MACE-MPA-0 (machine-learned potential) gives orthorhombic silver cadmium gallium selenide AgCd2GaSe4 in Pmn2_1, No. 31 (with the lattice vectors of AgCd2GaS4) (remark: without LO-TO splitting) a top optical phonon of 280 cm⁻¹.
r²SCAN gives KTlHfF6 in P312 (remark: doubtful) a hole mass (harmonic mean over directions) of 5.656 m_e.
r2SCAN+SOC predicts that rhombohedral intermetallic Ti2VMo2 in R-3m, No. 166 has a volume of 15.4 Å³ per atom.
r²SCAN predicts that orthorhombic intermetallic Ca2Mg4Pd3Pt in Amm2, No. 38 has a mean distance from Pd to its 5 nearest neighbours of 2.659 Å.